Simulation summary

surface reaction Al(CH3)(ads) + H(ads) → Al(ads) + CH4(ads) on Al/Ni-terminated NiAl(110)
functional: harmonic transition-state theory on rev-vdW-DF2
remark: this method missed its lab check on barriers
common logarithm of the rate constant of the forward reaction in s⁻¹ per site, at 200 °C and unit coverages: -6.9
common logarithm of the rate constant of the forward reaction in s⁻¹ per site, at 300 °C and unit coverages: -3.5
common logarithm of the rate constant of the forward reaction in s⁻¹ per site, at 400 °C and unit coverages: -1.1
lg(k_rev/s⁻¹) at 300 °C, site-normalised, unit coverages: 1.6

freestanding (010)-oriented monoclinic Hf0.5Zr0.5O2 (P21/c) thin film with a thickness of 6 cation layers, alternating Hf and Zr planes, 1 H2O adsorbed per 27 Å² cell on each surface
functional: PBEsol on r²SCAN+rVV10 geometries
remark: not checked against measurements
ΔE vs. bulk m-phase (P21/c) and free H2O at 0 K: 164.8 meV per cation

one Au atom on free-standing monolayer h-BN with a single B vacancy, at 2% biaxial tension, transition-state structure for through-plane migration across the sheet
functional: r²SCAN+rVV10
perpendicular distance from the mid-plane of the sheet: 0.68 angstrom
QTAIM charge of Au: 0.81 e
site-projected moment of Au (Hirshfeld scheme): 0.00 μB
total magnetic moment: 0 μB
minimum Au–N distance: 1.92 angstrom
E_def of the sheet: 1.23 eV

short-circuited SrMoO3(001)/wurtzite Al0.67Sc0.33N(0001)/SrMoO3(001) capacitor with SrO-terminated electrodes, 8 cation planes thick, ordered alloy with zigzag chains of the rarer cation, cubic perovskite SrMoO3 strained to fit the film, abrupt single-domain model, at the interface that the polarization points away from
functional: r²SCAN+rVV10
remark: not checked against measurements; an electrode reconstructed
distance along the interface normal from the film's last cations to the 1st electrode layer: 2.84 angstrom
interface-plane rumpling on the electrode side: 0.37 angstrom
Bader charge summed over the near half of the electrode, per interface area: 2.38 e/nm²
average net charge on the film's outermost nitrogen atoms from Bader analysis: -2.14 e
Δz_max of the film's N beyond its outermost cations: 0.65 angstrom

gas-phase reaction AsH2(NiPr2) → AsH3 + iPrN=CMe2
functional: r²SCAN-D4//PBE0-D3(BJ)
remark: not checked against measurements
ΔH^‡(298 K), single step: 213.7 kJ mol⁻¹

otherwise hydrogen-terminated Si(001) 2x1 surface, reaction GeH3* + H* → GeH2* + H2(g) (elimination from an adsorbed fragment; the group's H leaves with the other site's H) at neighbouring atoms of two dimers in one row (Ge-GeH3 and Ge-H), 2.36 nm² slab cell
functional: rev-vdW-DF2//r²SCAN+rVV10
remark: not checked against measurements
ΔE to the non-interacting products (reaction energy): 0.71 eV
energy of reaction to the adsorbed products (desorption not included): 0.68 eV
energy required to desorb the gaseous product: 0.03 eV

hawleyite (cadmium sulphide), Mo_Cd defect
functional: r²SCAN
remark: the spin is unsure
unpaired electron number in the q = +2 state: 2
unpaired electron number in the q = +1 state: 3
on-site magnetic moment of Mo in the +2 charge state, integrated over the PAW sphere: 1.57 μB
on-site magnetic moment of Mo in the +1 charge state, integrated over the PAW sphere: 2.30 μB

gaseous MoO2Me, name: methyldioxomolybdenum
functional: CCSD(T)//ωB97X-D3(BJ)
remark: not checked against measurements
IP_vert: 8.69 eV
adiabatic ionisation energy: 8.47 eV
electron affinity (vertical): 1.54 eV

Ni at the Σ9 symmetric tilt grain boundary with [1-10] tilt axis and (221) habit plane in fcc Ag, substitutional at an Ag site 3.9 Å from the GB plane, one solute per 0.76 nm²
functional: r²SCAN
remark: this method missed its lab check
segregation energy ΔE_seg from a bulk Ag substitutional site (negative if bound): 0.04 eV

In-Ga-Zn oxide (amorphous, 3:1:2 metal atomic ratio), O atom (bonded to 3 In and 1 Zn; 3.72 Å from the defect) at interstitial H (charge -1; as a hydroxyl; nearest metals Ga at 2.4 Å, In at 2.6 Å, In at 2.7 Å, Zn at 3.3 Å and In at 3.6 Å)
functional: HSE06 on r²SCAN geometries
remark: such values missed their lab check; a learned potential made the glass; it may ionize in a larger cell; metals trap two of the electrons, and in HSE06 such forms are almost never as stable as charge +1
¹⁷O C_Q: 4.35 MHz

gas-phase dissociation Ru(acac)3⁺ → Ru(acac)2 + acac⁺ (rearranged), acac: acetylacetonato
functional: ωB97M-V//ωB97X-D3(BJ)
remark: not checked against measurements
energy of dissociation at 0 K: 4.78 eV

perovskite SrTiO3 with 1 Ti replaced by Zr in a supercell of 4 formula units, pseudomorphic (001) film on SrRuO3, P4 symmetry
functional: r²SCAN+rVV10
remark: not checked against measurements; functionals give different space groups; for one orientation of the dopants
O weight at the valence band maximum (VBM): 0.98
Ti character of the CBM: 0.96

Al(N(CH3)2)2Cp adsorbed on Al-terminated γ-TiAl(110)
functional: r²SCAN+rVV10//rev-vdW-DF2
remark: the same calculation in rev-vdW-DF2 missed its lab check on binding energies; the slab's lower magnetic state isn't used
ΔG_ads (harmonic approximation, 200 °C, 10 Pa): -1.08 eV
ΔG_ads (harmonic approximation, 300 °C, 10 Pa): -0.74 eV
ΔG_ads (harmonic approximation, 400 °C, 10 Pa): -0.40 eV

the reaction Ta(N(CH3)2)3(NH3)* → Ta(N(CH3)2)3(NH2)* + H* on N-terminated ε-TaN(10-11)
functional: optB88-vdW//rev-vdW-DF2
remark: the same calculation in rev-vdW-DF2 missed its lab check
energy barrier for the surface reaction from the adsorbed initial state: 0.48 eV

Hf0.5Zr0.5O2 (Pca2₁), (101) epitaxial film, +1% biaxial strain, alloy modeled by one Hf16Zr16O64 SQS
functional: PBEsol
remark: not checked against measurements
calculated band gap Eg: 4.01 eV

amorphous InGaZnO4 with a low mass density of 5.24 g cm⁻³, O atom (bonded to 1 In, 1 Ga and 1 Zn at 1.82 to 2.05 Å), quenched structure 8, no defects
functional: r²SCAN
remark: such values missed their lab check; a learned potential made the glass
¹⁷O C_Q: 5.85 MHz
asymmetry parameter η of the electric field gradient tensor: 0.26

isolated He⁰–Hf⁰ atom pair, zero of energy at infinitely separated atoms, lowest electronic state obtained
functional: scalar-relativistic PBE0
remark: not checked against measurements; lacks spin-orbit coupling, which matters here
pair potential V(r) at r = 0.6 Å: 138.4 eV
pair potential V(r) at r = 0.7 Å: 82.81 eV
pair potential V(r) at r = 0.8 Å: 51.91 eV
pair potential V(r) at r = 0.9 Å: 33.40 eV
pair potential V(r) at r = 1 Å: 21.66 eV
pair potential V(r) at r = 1.1 Å: 14.01 eV

α-quartz silicon dioxide (P3_221, #154), As_Si–O_i complex, charge 0, spin 1/2, about C1 symmetry, nucleus: O with 1 Si at 1.61 Å and 1 As at 1.75 Å, 2.4 Å from the atom with the most spin
functional: DD-PBE0 on HSE06 geometries
¹⁷O isotropic hyperfine coupling constant: -5.90 MHz
¹⁷O anisotropic HFCC A_aniso (A∥ = A_iso + 2A_aniso): -5.56 MHz
eQV_zz/h at the ¹⁷O nucleus: -7.80 MHz
local spin population from Voronoi analysis: 0.023 electrons

H2S adsorbed on Si(100)-(2×1), with one OH and one H on each dimer, and every OH on the same side of the row, coverage 0.85 per nm², intact
functional: CCSD(T)-corrected RPA+rSE//r²SCAN+rVV10
remark: not checked against measurements
adsorption energy (negative if bound): -0.38 eV

tetragonal rutile stannic oxide, In_Sn defect, minimum-energy configuration at every charge state
functional: HSE06
remark: the supercell may bias an open shell's anisotropy; not checked against measurements
lowest eigenvalue of the elastic dipole tensor in charge state +1, with the Fermi level at the VBM (positive for lattice expansion): -0.3 eV
elastic dipole tensor, middle principal component, q = +1, EF at VBM, positive if the defect expands the lattice: 10.4 eV
P_max(q = +1, EF = E_VBM), largest eigenvalue of the elastic dipole tensor (positive = expansion): 17.1 eV

Bi adatom on free-standing monolayer 2H-WSe2
functional: r²SCAN+rVV10
remark: not checked against measurements
formation energy in the neutral charge state (μ_Bi from bulk Bi): 2.26 eV

free-standing (112) slab of tetragonal (P42/nmc) HfO2 with 8 cation layers, orientation given for a 3.6 × 3.6 × 5.2 Å bulk cell, each surface with 3 NH in place of 3 O per 36 Å²
functional: HSE06 on r²SCAN+rVV10 geometries
remark: not checked against measurements; sensitive to the arrangement of H; the k-mesh can miss a band edge
electron affinity from the bulk CBM, averaged over both surfaces: -0.13 eV

polar orthorhombic (Pca21) HfO2 with Y on 6.25% of the cation sites and Ta on 6.25% of the cation sites, stress-free, one quasi-random Hf28Y2Ta2O64 cell
functional: PBEsol
remark: not checked against measurements
lattice constant a: 5.235 angstrom
b-axis lattice constant: 5.029 angstrom
unit-cell dimension along the c axis: 5.053 angstrom

a-Ga-Zn-O (cation ratio Ga:Zn = 1:2), O vacancy holding one H (charge 0; as H on metal; the missing O was bonded to 2 Ga and 1 Zn; nearest metals Zn at 1.9 Å, Ga at 2.0 Å, Ga at 2.0 Å, Zn at 2.5 Å and Ga at 3.3 Å)
functional: HSE06
remark: not checked against measurements; a learned potential made the glass; it may ionize in a larger cell
Eq − ½(E_(q−1) + E_(q+1)) (> 0: charge state q never stable): 0.47 eV

zirconium dioxide (Pca2_1, #29), Ar_i defect
functional: r²SCAN
remark: the guest may have taken a host atom's site
Q_Bader(Ar), q = +3: -0.03 e
Q_Bader(Ar), q = +2: -0.03 e

the reaction CH2C(C)C(CH2)CH2* → CH2C(C)C(CH)CH2* + H* on Ru(10-15)
functional: r²SCAN+rVV10//rev-vdW-DF2
remark: the same calculation in rev-vdW-DF2 missed its lab check
energy barrier for the surface reaction from the adsorbed initial state: 0.84 eV

gaseous Hf(OtBu)3, name: tris(tert-butoxo)hafnium
functional: binary-encounter-Bethe (BEB) theory on Hartree-Fock orbitals with an ωB97M-V threshold
remark: not checked against measurements; Hartree-Fock's electronic state may differ from DFT's
total electron-impact ionization cross section Q_ion(50 eV): 36.6 Å²
total electron-impact ionization cross section Q_ion(70 eV): 39.5 Å²
total electron-impact ionization cross section Q_ion(100 eV): 38.9 Å²
total electron-impact ionization cross section Q_ion(200 eV): 31.4 Å²
total electron-impact ionization cross section Q_ion(500 eV): 18.7 Å²
total electron-impact ionization cross section Q_ion(1000 eV): 11.4 Å²

abstraction reaction WCl6 + CH3 → WCl5 + CH3Cl in the gas phase
functional: transition-state theory with Eckart tunneling on PW6B95-D3(BJ)//ωB97X-D3(BJ)
remark: not checked against measurements; overstated, as the saddle lies below the reactants; strong spin-orbit coupling is left out
log10 of the high-pressure-limit rate constant (cm³ molecule⁻¹ s⁻¹) at 100 °C: -10.0
log10 of the high-pressure-limit rate constant (cm³ molecule⁻¹ s⁻¹) at 200 °C: -10.2
log10 of the high-pressure-limit rate constant (cm³ molecule⁻¹ s⁻¹) at 300 °C: -10.4
log10 of the high-pressure-limit rate constant (cm³ molecule⁻¹ s⁻¹) at 400 °C: -10.4

sphalerite-structure AlN:Lu (33.3 at.% of cations), fully relaxed, single Al32Lu16N48 SQS
functional: PBEsol
remark: not checked against measurements
total energy relative to the wurtzite structure: 91.9 meV per formula unit

β-Si3N4(0001) with 6.0 OH and 6.0 NH per nm², ordered monolayer of the aminosilane C16H37NSi (O-H* + R-SiMe2(NMe2) → O-SiMe2R* + HNMe2, R = dodecyl), 2 molecules per nm², 1 per cell
functional: r²SCAN+rVV10 on rev-vdW-DF2 geometries
remark: this kind of calculation missed its lab check; such changes were mostly too negative
work function shift ΔΦ on coating (vacuum-level step, excluding band bending): -1.13 eV

aqueous-phase [Zn(N2H4)(H2O)5]2+, octahedral, singlet, ligand bound by 1 amine N; ligand, in any protonation state: hydrazine
functional: ωB97M-V/SMD//B3LYP-D4 with no outer waters
Zn–N(amine) Wiberg bond index: 0.16
Zn–Ow Wiberg bond index (min): 0.10
max. WBI(Zn–OH2): 0.12

gas-phase electron-impact dissociative ionization e + FeBr2(CO) → FeBr2⁺ + CO + 2e
functional: CCSD(T)//ωB97X-D3(BJ)
remark: not checked against measurements
thermochemical reaction threshold ΔE(0 K): 10.28 eV